Computed values

At the SevenNet-l3i5 (machine-learned potential) level, hexagonal Ag3Rh2Sc3 [P-62m] shows a frequency of the lowest Γ-point optical mode (negative values denote imaginary frequencies) of 56.43 cm-1.

According to DFT-r2SCAN, Sr2MgAl7 [P-4m2] has a frequency of the lowest Γ-point optical mode (negative values denote imaginary frequencies) of 59.73 cm-1.

According to DFT (LDA), cubic BiNa2Cs [Fm-3m] has a frequency of the lowest Γ-point optical mode (negative values denote imaginary frequencies) of 56.18 cm-1.

According to MACE-MPA-0 (machine-learned potential), tetragonal Fe4Hf5Ge [P4/mmm] has a frequency of the lowest Γ-point optical mode (negative values denote imaginary frequencies) of 30.75 cm-1.

At the BLYP level, hexagonal InPd2Te [P-6m2] shows a frequency of the lowest Γ-point optical mode (negative values denote imaginary frequencies) of 83.45 cm-1.

According to EAM (force field), CoAuAl [F-43m] (remark: not the ground state) has a frequency of the lowest Γ-point optical mode (negative values denote imaginary frequencies) of 161.2 cm-1.

According to EAM (force field), orthorhombic Pt2Cu3Fe4 [Imm2] (remark: doubtful: it relaxed to a cell whose proportions differ from the given one's by over 8%) has a frequency of the lowest Γ-point optical mode (negative values denote imaginary frequencies) of 81.21 cm-1.

According to BEEF-vdW, hexagonal BiNaRb2 [P63/mmc] (remark: doubtful: the result may have an error that comes from the set-up or the analysis) has a frequency of the lowest Γ-point optical mode (negative values denote imaginary frequencies) of -32.77 cm-1.

At the DFT-HSE06 level, tetragonal IrV7 [I4/mmm] shows a frequency of the lowest Γ-point optical mode (negative values denote imaginary frequencies) of 131.6 cm-1.

According to SevenNet-0 (machine-learned potential), BaPbTiSe4 [P21/m] has a frequency of the lowest Γ-point optical mode (negative values denote imaginary frequencies) of -32.31 cm-1.

According to MACE-MPA-0 (machine-learned potential), orthorhombic Ag6Ti2HfMg3 [Cmmm] has a frequency of the lowest Γ-point optical mode (negative values denote imaginary frequencies) of 61.65 cm-1.

According to PET-OMat-S (machine-learned potential), PtInPb [P4/nmm] has a frequency of the lowest Γ-point optical mode (negative values denote imaginary frequencies) of 46.86 cm-1.

At the DFT-HSE06 level, BaRhO6Br [P312] shows a frequency of the lowest Γ-point optical mode (negative values denote imaginary frequencies) of 93.85 cm-1.

At the PET-MAD-S 1.6 (machine-learned potential) level, rhombohedral ZnSnSSe [R3m] shows a frequency of the lowest Γ-point optical mode (negative values denote imaginary frequencies) of 37.88 cm-1.

At the AM05 level, orthorhombic Ge3SeTe2 [Immm] shows a frequency of the lowest Γ-point optical mode (negative values denote imaginary frequencies) of -106.1 cm-1.

According to DFT-r2SCAN, tetragonal In2La2Ge2O [I4/mmm] has a frequency of the lowest Γ-point optical mode (negative values denote imaginary frequencies) of 50.80 cm-1.

At the PET-OMat-S (machine-learned potential) level, hexagonal Hg2U [P6/mmm] shows a frequency of the lowest Γ-point optical mode (negative values denote imaginary frequencies) of 44.88 cm-1.

According to DFT (LDA), tetragonal Ga2CuTe4 [P-42m] has a frequency of the lowest Γ-point optical mode (negative values denote imaginary frequencies) of 56.36 cm-1.

According to optB88-vdW, LiNbRhAl [F-43m] has a frequency of the lowest Γ-point optical mode (negative values denote imaginary frequencies) of 204.1 cm-1.

According to MEAM (force field), tetragonal Co7Cr [P4/mmm] has a frequency of the lowest Γ-point optical mode (negative values denote imaginary frequencies) of 120.3 cm-1.

According to PET-OMat-S (machine-learned potential), Pt5Li4 [I4/mmm] has a frequency of the lowest Γ-point optical mode (negative values denote imaginary frequencies) of 72.85 cm-1.

According to GFN1-xTB (tight binding), tetragonal CdPb6Se7 [I4/mmm] has a frequency of the lowest Γ-point optical mode (negative values denote imaginary frequencies) of 14.37 cm-1.

According to PET-MAD-S 1.6+D3(BJ) (machine-learned potential), orthorhombic Hg3BeSe2Te2 [Cmm2] has a frequency of the lowest Γ-point optical mode (negative values denote imaginary frequencies) of 10.98 cm-1.

According to DFT-PBEsol, cubic MgSr3O [Pm-3m] has a frequency of the lowest Γ-point optical mode (negative values denote imaginary frequencies) of 88.59 cm-1.

According to rev-vdW-DF2, Na2PdBr6 [R-3] has a frequency of the lowest Γ-point optical mode (negative values denote imaginary frequencies) of 42.60 cm-1.

At the SevenNet-l3i5 (machine-learned potential) level, cubic Mn4C [Pm-3m] shows a frequency of the lowest Γ-point optical mode (negative values denote imaginary frequencies) of 52.68 cm-1.

According to DFT-PBEsol, cubic Pt12MnTi3 [Im-3m] has a frequency of the lowest Γ-point optical mode (negative values denote imaginary frequencies) of 76.85 cm-1.

According to PET-OMat-S (machine-learned potential), orthorhombic CuInSrS2Se [Cmcm] has a frequency of the lowest Γ-point optical mode (negative values denote imaginary frequencies) of 29.89 cm-1.

According to rVV10, rhombohedral MoNbHfS6 [R3] (remark: not the ground state) has a frequency of the lowest Γ-point optical mode (negative values denote imaginary frequencies) of 34.33 cm-1.

According to SevenNet-0 (machine-learned potential), rhombohedral CuErO3 [R-3c] (remark: not the ground state) has a frequency of the lowest Γ-point optical mode (negative values denote imaginary frequencies) of -122.8 cm-1.

At the PET-OMat-S (machine-learned potential) level, rhombohedral NbHf3C2N2 [R3m] shows a frequency of the lowest Γ-point optical mode (negative values denote imaginary frequencies) of 85.04 cm-1.

At the DFT-r2SCAN level, fluorite-type NiSi2 ((001) in-plane biaxial strain of +1.5%) shows a frequency of the lowest Γ-point optical mode (negative values denote imaginary frequencies) of 310.0 cm-1.